With PET-OMAD-S (machine-learned potential), we obtain for the point defect Si_As (site 2 of 2) in TiP-type ZrAs (1-in-16 replacement) a substitution energy E_sub of 1.07 eV.
With DFT (r2SCAN), we obtain for the point defect Ga_In in chalcopyrite CuInSe2 in No. 122 (1-in-8 replacement) a substitution energy E_sub of 0.02 eV.
With WC, we obtain for the point defect Zr_La in hexagonal La2O3 (1-in-12 replacement) (remark: doubtful: it includes the strain energy of another functional's geometry) a substitution energy E_sub of 1.87 eV.
With r²SCAN+D3(BJ), we obtain for the point defect Sb_W in WMoS3Te in No. 156 (1-in-4 replacement) a substitution energy E_sub of 4.55 eV.
Calculations on the point defect As_Se in HfSSe in No. 187 (1-in-8 replacement) with r²SCAN+rVV10 (remark: doubtful: it includes the strain energy of another functional's geometry) yield a substitution energy E_sub of 2.11 eV.
With MACE-MPA-0 (machine-learned potential), we obtain for the point defect As_S (site 1 of 2) in SnSTe in No. 156 (1-in-8 replacement) (remark: doubtful: it includes the strain energy of another functional's geometry) a substitution energy E_sub of 1.10 eV.
Calculations on the point defect Ge_B in a sheet of BP (1-in-16 replacement) with optB86b-vdW (remark: doubtful: it includes the strain energy of another functional's geometry) yield a substitution energy E_sub of 1.77 eV.
With MACE-MPA-0 (machine-learned potential), we obtain for the point defect P_Ge (site 1 of 5) in SnGe in No. 8 (1-in-15 replacement) a substitution energy E_sub of 0.29 eV.
With DFT (PBE), we obtain for Pb substituting for Ga in GaAlSbBi in P3m1 (under +0.75% of biaxial strain in the (0001) plane (on the ordered crystal's own axes), 1 in 9) (remark: doubtful) a substitution energy E_sub of 0.70 eV.
Calculations on the point defect In_Si in WSiC2 in No. 186 (1-in-8 replacement) with PET-OMAD-S (machine-learned potential) yield a substitution energy E_sub of 2.61 eV.
With optB88-vdW, we obtain for the point defect Mo_V in Zr3VC4 in No. 221 (1-in-4 replacement) (remark: doubtful: it includes the strain energy of another functional's geometry) a substitution energy E_sub of 0.22 eV.
Calculations on the point defect Pb_Sn in Si4Ge3Sn in No. 156 (1-in-4 replacement) with DFT (r2SCAN) (remark: doubtful: it includes the strain energy of another functional's geometry) yield a substitution energy E_sub of 0.83 eV.